First-principles data

| formula | symmetry | theory | result |
|---|---|---|---|
| yttrium titanium iron silicide Y2TiFeSi2 | P-4m2 | DFT (r2SCAN) | volume per atom 19.4 A^3/atom |
| cobalt germanide Co3Ge | P63/mmc | DFT (r2SCAN) | calculated density 9.18 g/cm^3 |
| YSc2CBi | P4/mmm | DFT (r2SCAN) | product of resistivity and electron mean free path along the least favourable axis 13.9 ×10⁻¹⁶ Ω m² |
| GdCu4In | F-43m | DFT (r2SCAN) | elastic constant C11 172 GPa; elastic constant C12 84.4 GPa; elastic constant C44 63.3 GPa |
| Ba2LaPt | Amm2 | r²SCAN+rVV10 | Drude plasma energy ħΩ_p 2.14 eV; RMS Fermi velocity 3.05 ×10⁵ m/s; resistivity–mean free path product (ρλ) 35.7 ×10⁻¹⁶ Ω m²; plasma frequency along the direction where it is lowest 1.90 eV; largest principal value of ωp 2.38 eV; ρλ product along the best axis 29.0 ×10⁻¹⁶ Ω m² |
| intermetallic TiNbMoGa | P4mm | DFT (r2SCAN) | unscreened Drude plasma energy 2.96 eV; lowest volume plasmon energy Ep 20.16 eV; solar-weighted absorptance of an optically thick sample 41 %; T_lum (film thickness 10 nm) 14 %; energy width ΔE of the hyperbolic window 0.00 eV; average imaginary part of the interband relative permittivity (800–2500 nm) 42 |
| zinc beryllium sulfide Zn4BeS5 | I-4m2 | DFT (r2SCAN) | basal-plane hole effective mass 0.66 m₀; hole effective mass along [001] 0.89 m₀ |
| Ag2MgCr2O8 | Amm2 | r²SCAN shifted to the HSE06 gap | refractive index along the a axis at 589 nm 2.39; refractive index n along [010] at λ = 589 nm 2.67; index of refraction along c at a wavelength of 589 nm 2.62 |